Computed values

Task: estimate the DFT (PBE) result for a sheet of SnGeRhVTe6 (remark: doubtful).
Answer: work function 4.75 eV

In experiments on MgSiO3 (orthopyroxene, Pbca), the density is 3.198 g/cm³.
Task: estimate the DFT (PBE) result for high-temperature clinoenstatite (magnesium metasilicate).
Answer: lattice constant a 10.19 Å, lattice constant b 8.854 Å, lattice constant c 5.374 Å, density 2.982 g/cm³, mean distance to the nearest neighbour 1.711 Å and β of the conventional cell 112.7 °

Q: What does DFT (PBE) give for InScY2N4 (Cm, monoclinic) (uniaxial strain ∥ [100]: -0.75%)?
A: The energy relative to the unstrained cell is 0.717 meV/atom and the uniaxial stress, positive in tension is -2.133 GPa.

Q: What does DFT (PBE) give for Mg2ZnO3 (C2/m) (-1.5% biaxial strain in the (001) plane)?
A: The volume is 9.6 Å³ per atom.